When AbBcA BaCcB-stacked bilayer In₂S₃ (α-In₂Se₃ structure) with the tetrahedral sides facing outward (with -4% biaxial strain applied, stacking notation starts at the bottom, capitals mark anions) is calculated with optB86b-vdW (remark: not checked against measurements; a layer's own planes slip at some shifts, so it may keep its form only by symmetry), the valence band maximum with respect to the top-surface vacuum level is -5.366 eV and the energy of the conduction band bottom with the top-side vacuum level set to zero is -4.378 eV.
When a parallel bilayer of CdI₂-type ZnBr₂ on PtSe₂, strained to a common lattice, AbC BcA stacked (registry given bottom first, anions in caps, strained to a shared lattice constant a) is calculated with LDA (remark: not checked against measurements), the valence band maximum with respect to the top-surface vacuum level is -5.702 eV and the energy of the conduction band bottom with the top-side vacuum level set to zero is -4.304 eV.
We ran optB86b-vdW on monolayer H-WTe₂ on a polar α-In₂Se₃-type Ga₂S₃ monolayer (1×1 on 1×1 cells, the polar layer strained to fit, the polar layer's dipole towards H-WTe2, which lies on its fourfold side) (remark: not checked against measurements) and found that its valence band maximum with respect to the top-surface vacuum level is -4.873 eV and its energy of the conduction band bottom with the top-side vacuum level set to zero is -3.720 eV.
When an antiparallel bilayer of CdI2-type CaBr2 in AbC AcB stacking (sites lettered from the bottom, anions in capitals) is calculated with rev-vdW-DF2 with spin-orbit coupling (remark: not checked against measurements), the energy of the top of the valence band measured from the vacuum level on the upper side, at 0.12 of the distance from Γ to K is -7.477 eV, the layer-projected weight of the valence band maximum (VBM) on layer 1 from the bottom is 46 %, the layer-projected weight of the valence band maximum (VBM) on layer 2 from the bottom is 54 %, the CB edge position (M point) vs. top vacuum level is -2.908 eV, the share of the CBM partial charge density in layer 1 from the bottom is 71 % and the share of the CBM partial charge density in layer 2 from the bottom is 29 %.
When 6-layer WSe₂ stacked AbA BcB CaC BcB AbA BcB from bottom to top (registry given bottom first, anions in caps) is calculated with optB86b-vdW (remark: not checked against measurements), the valence band maximum with respect to the top-surface vacuum level is -5.028 eV and the energy of the conduction band bottom with the top-side vacuum level set to zero is -3.975 eV.
We ran optB86b-vdW on a bilayer of MoSiGeN4 (N-Si-N-Mo-N-Ge-N from the bottom) on MoSiGeN4 (N-Ge-N-Mo-N-Si-N from the bottom) in AbBcBbA BcCaCcB stacking (registry given bottom first, anions in caps) (remark: not checked against measurements) and found that its valence band maximum with respect to the top-surface vacuum level is -5.734 eV and its energy of the conduction band bottom with the top-side vacuum level set to zero is -4.540 eV.
When a bilayer of H-MoSTe (S-Mo-Te from the bottom) in AbA CaC stacking (registry given bottom first, anions in caps) is calculated with r2SCAN+rVV10 (remark: not checked against measurements; rough, as the gap is nearly or fully closed), the zone-center VBM energy with the top-side vacuum level set to zero is -3.433 eV, the layer-projected weight of the valence band maximum (VBM) on layer 1 from the bottom is 98 %, the layer-projected weight of the valence band maximum (VBM) on layer 2 from the bottom is 2 %, the E_CBM at K w.r.t. the vacuum above the top surface is -3.443 eV, the share of the CBM partial charge density in layer 1 from the bottom is 0.00 % and the share of the CBM partial charge density in layer 2 from the bottom is 100 %.
We ran rev-vdW-DF2 on a heterobilayer of SnSSe over SnS₂, stacked AbC BaC, with atomic planes S, Sn, Se from the bottom up in the upper layer (registry given bottom first, anions in caps, strained to a shared lattice constant a) (remark: not checked against measurements) and found that its valence band maximum with respect to the top-surface vacuum level is -6.043 eV and its energy of the conduction band bottom with the top-side vacuum level set to zero is -5.288 eV.
We ran rev-vdW-DF2 on a bilayer of MoSSe (S-Mo-Se from the bottom) on MoSSe (Se-Mo-S from the bottom) in AbA BcB stacking (under a vertical pressure of 4 GPa, sites lettered from the bottom, anions in capitals) (remark: not checked against measurements) and found that its valence band maximum with respect to the top-surface vacuum level is -4.604 eV and its energy of the conduction band bottom with the top-side vacuum level set to zero is -4.017 eV.
When a heterobilayer of HfSSe over HfS₂, stacked AbC AcB, with atomic planes S, Hf, Se from the bottom up in the upper layer (registry given bottom first, anions in caps, strained to a shared lattice constant a) is calculated with LDA (remark: not checked against measurements), the valence band maximum with respect to the top-surface vacuum level is -5.742 eV and the energy of the conduction band bottom with the top-side vacuum level set to zero is -5.402 eV.
We ran optB86b-vdW on a HfSSe (S-Hf-Se from the bottom) on ZrS₂ bilayer in AbC AbC stacking (registry given bottom first, anions in caps, strained to a shared lattice constant a) (remark: not checked against measurements) and found that its valence band maximum with respect to the top-surface vacuum level is -5.853 eV and its energy of the conduction band bottom with the top-side vacuum level set to zero is -5.423 eV.
We ran LDA on monolayer NbOI₂ in the NbOI₂-type structure (+2% strain along the halogen-bridge axis with the chain axis fixed, relaxed starting from the polar phase) (remark: not checked against measurements; it has no polar well) and found that its valence band maximum with respect to the top-surface vacuum level is -5.368 eV and its energy of the conduction band bottom with the top-side vacuum level set to zero is -4.827 eV.
We ran r2SCAN+rVV10 on CuInP₂Se₆ (monolayer, CuInP₂S₆-type) (ε_biaxial = +4%, optimized from a polar input structure, P along +z) (remark: not checked against measurements) and found that its valence band maximum at the K point with respect to the top-surface vacuum level is -5.806 eV and its conduction band edge at Γ with respect to the vacuum level above the slab is -4.781 eV.
We ran LDA on a GaSe-supported ZrSSe layer (Se-Zr-S bottom to top) in AbbA CaB registry (registry given bottom first, anions in caps, strained to a shared lattice constant a) (remark: not checked against measurements) and found that its valence band maximum with respect to the top-surface vacuum level is -5.768 eV and its energy of the conduction band bottom with the top-side vacuum level set to zero is -5.372 eV.
When an AP-stacked bilayer of GaSe-structured InTe with the AbbA CbbC stacking sequence (registry given bottom first, anions in caps) is calculated with HSE06 on r2SCAN+rVV10 geometries (remark: not checked against measurements), the energy of the top of the valence band measured from the vacuum level on the upper side, at 0.12 of the distance from Γ to K is -5.465 eV, the layer-projected weight of the valence band maximum (VBM) on layer 1 from the bottom is 50 %, the layer-projected weight of the valence band maximum (VBM) on layer 2 from the bottom is 50 %, the conduction band edge at Γ with respect to the vacuum level above the slab is -3.756 eV, the share of the CBM partial charge density in layer 1 from the bottom is 50 % and the share of the CBM partial charge density in layer 2 from the bottom is 50 %.
We ran HSE06 on r2SCAN+rVV10 geometries on monolayer PtSe2 on a polar monolayer of α-In2Se3-type Al2Se3 (1×1 on 1×1 cells, the polar layer strained to fit, the polar layer's dipole away from PtSe2, which lies on its sixfold side) (remark: not checked against measurements) and found that its zone-center VBM energy with the top-side vacuum level set to zero is -6.104 eV, its layer-projected weight of the valence band maximum (VBM) on layer 1 from the bottom is 0.00 %, its layer-projected weight of the valence band maximum (VBM) on layer 2 from the bottom is 100 %, its CB edge position (M point) vs. top vacuum level is -4.842 eV, its share of the CBM partial charge density in layer 1 from the bottom is 98 % and its share of the CBM partial charge density in layer 2 from the bottom is 2 %.